CaNiCuGe2 in I-4m2, tetragonal / r²SCAN / CIELAB lightness L*: 64 / redness (a*): 6 / b* (CIELAB color): -15 / CIELAB chroma C*: 16
Fe2RhCu in I4/mmm, tetragonal / r²SCAN / CIELAB lightness L*: 81 / redness (a*): 2 / b* (CIELAB color): 2 / CIELAB chroma C*: 3
ScIrZn in P-62m, hexagonal / r²SCAN / CIELAB lightness L*: 73 / redness (a*): 5 / b* (CIELAB color): -8 / CIELAB chroma C*: 10
RuCu2Al3 in P4/mmm, tetragonal / r²SCAN / CIELAB lightness L*: 76 / redness (a*): 7 / b* (CIELAB color): 2 / CIELAB chroma C*: 7
SrRhPtGe2 in P4/nmm, tetragonal / r²SCAN / CIELAB lightness L*: 83 / redness (a*): -1 / b* (CIELAB color): 14 / CIELAB chroma C*: 14
Ag5Br4F2 in C2/m, monoclinic / r²SCAN+rVV10 / CIELAB lightness L*: 38 / redness (a*): -3 / b* (CIELAB color): -7 / CIELAB chroma C*: 8
Cu2Zn5 in C2/c, monoclinic / r²SCAN / CIELAB lightness L*: 78 / redness (a*): -4 / b* (CIELAB color): -10 / CIELAB chroma C*: 11
MgZrPdAu in F-43m, cubic / r²SCAN / CIELAB lightness L*: 72 / redness (a*): 1 / b* (CIELAB color): 5 / CIELAB chroma C*: 5
ZrGa2 in Imma / r²SCAN / CIELAB lightness L*: 78 / redness (a*): 2 / b* (CIELAB color): -1 / CIELAB chroma C*: 2
Y3Pd5Al in Imma, orthorhombic / r²SCAN / CIELAB lightness L*: 77 / redness (a*): 2 / b* (CIELAB color): 7 / CIELAB chroma C*: 8
ScTiPt2Cu2Al2 in P-4m2, tetragonal / r²SCAN / CIELAB lightness L*: 74 / redness (a*): 1 / b* (CIELAB color): 6 / CIELAB chroma C*: 6
Ti2VAl in Cmcm, orthorhombic / r²SCAN / CIELAB lightness L*: 78 / redness (a*): 2 / b* (CIELAB color): -1 / CIELAB chroma C*: 2